DFT results

Task: estimate the ωB97M-V//ωB97X-D3(BJ) result for gaseous MoHF3 (name: trifluorohydridomolybdenum).
Answer: Mo 4d AO contribution to the ionized MO (vertical ionization) 77 %, F 2p AO contribution to the ionized MO (vertical ionization) 19 %, vacated-MO fraction outside the free atoms' occupied AO shells (vertical ionization) 4 % and r_rms of the orbital vacated on vertical ionisation 1.2 Å